Computed values

At the DFT (LDA) level, VMnIrRh (space group Pmmm) shows a VRH Poisson's ratio of 0.260, a speed of sound (longitudinal, polycrystalline) of 6.207 km s⁻¹, a speed of sound (shear waves, polycrystal) of 3.537 km s⁻¹ and an elastic-constant Debye temperature TD of 503.8 K.
According to PET-OMat-S (machine-learned potential), tetragonal AlFe₂V (space group P4/mmm, no. 123) (remark: without LO-TO splitting) has a highest optical phonon frequency at Γ of 406 cm^-1.
At the hybrid DFT (HSE06) level, monoclinic HfN₅Sc₅ (space group C2/m, no. 12) (at 9 GPa) shows a cell volume per atom of 12 A^3/atom.
According to DFT (LDA), trigonal CI₂Sc₂ (space group P-3m1, no. 164) has a cell volume per atom of 22 A^3/atom.
At the PET-OMAD-S (machine-learned potential) level, tetragonal Pd₈Rh (space group I4/mmm, no. 139) (+2.25% biaxial strain in the (001) plane, other dimensions held) shows a strain energy Es of 18.32 meV/atom and an average in-plane stress (tensile positive) of 8.157 GPa.
According to TM, Nb4GaO8 (space group F-43m) has an E_form of -2.2 eV/atom.
At the DFT (PBEsol) level, LaScAl2O6 (space group P4/mmm) shows an orientationally averaged effective hole mass (harmonic average) of 0.764 m_0.
According to DFT (PBEsol), monoclinic STeY (space group Cm, no. 8) has a lowest optical phonon frequency at Γ (imaginary shown as negative) of 59.85 cm^-1.
According to MVS, CoPd5 (space group P-6m2) has a net magnetic moment μ of 0.6 Bohr magnetons per atom.
According to hybrid DFT (HSE06), tetragonal O₄SiZr (space group I4₁/amd, no. 141) (+1% biaxial strain in the (110) plane) has a computed lowest direct bandgap of 6.769 eV, a strain energy Es of 2.118 meV/atom and an average in-plane stress (tensile positive) of 3.328 GPa.
At the rVV10 level, C16H24B2P2 (space group P-1) (at 0.5 GPa) shows a computed Eg of 3.8 eV.
According to DFT (LDA), trigonal Cl₆CsIrLi (space group P312, no. 149) has a net magnetic moment μ of 0.1 Bohr magnetons per atom.
According to DFT (PBEsol), MgLa2ZrO6 (space group R-3) has an average electron effective mass of 1.96 m_0.
At the hybrid DFT (HSE06) level, tetragonal AuMn₅Pt₄ (space group P4/mmm, no. 123) (no spin) shows a density of states N(E) averaged over approximately EF ± 0.4 eV of 0.654 states/eV per atom.
At the DFT (r2SCAN) level, tetragonal La₂MnP₄Pd₃ (space group P-4m2, no. 115) (remark: not the ground state; without LO-TO splitting) shows a highest optical phonon frequency at Γ of 306 cm^-1.
At the PET-MAD-S 1.6 (machine-learned potential) level, orthorhombic AlAs₂Sc₅Zr (space group Amm2, no. 38) shows a lowest optical phonon frequency at Γ (imaginary shown as negative) of 92.54 cm^-1.
According to DFT (PBEsol), orthorhombic CSi₆Sn₃ (space group Imm2, no. 44) has a cell volume per atom of 21 A^3/atom.
At the SevenNet-l3i5 (machine-learned potential) level, trigonal CGe₃Si₄ (space group P3m1, no. 156) shows a stiffness matrix element C44 of 31.03 GPa, a VRH Poisson's ratio of 0.329, a HV (empirical estimate) of 4.178 GPa, a speed of sound (longitudinal, polycrystalline) of 5.380 km s⁻¹, a speed of sound (shear waves, polycrystal) of 2.715 km s⁻¹ and an elastic-constant Debye temperature TD of 340.1 K.
According to PET-OMAD-S (machine-learned potential), hexagonal AgAl₃Au₂Ca₃ (space group P-62m, no. 189) has an E_form of -0.5 eV/atom.
At the DFT (PBEsol) level, trigonal CdSe₄Te₂Zn₅ (space group P31m, no. 157) (on the lattice of MgZn5Se4Te2) shows an average electron effective mass of 0.09 m_0.
At the GFN1-xTB (tight binding) level, monoclinic AsB₃InP₃ (space group Cm, no. 8) (+0.5% biaxial strain in the (001) plane) shows a density of states N(E) averaged over approximately EF ± 0.2 eV of 0.032 states/eV per atom.
According to PBEsol+SOC, hexagonal Eu₂GeSnZn₂ (space group P-6m2, no. 187) has a density of states N(E) averaged over approximately EF ± 0.2 eV of 1.505 states/eV per atom, a maximum local spin moment of 6.498 μB and a largest orbital moment magnitude on any atom of 0.384 μB.
According to SevenNet-l3i5 (machine-learned potential), tetragonal Ge₂InMgPd₈Pt₂ (space group I4/mmm, no. 139) (+2.4% biaxial strain in the (001) plane) has a cell volume per atom of 17 A^3/atom.
According to rev-vdW-DF2, rhombohedral S (space group R-3, no. 148) (-0.75% biaxial strain in the (11-20) plane) has a median ħω of optical transitions of 4.744 eV, a strain energy Es of 0.325 meV/atom and an average in-plane stress (tensile positive) of -0.231 GPa.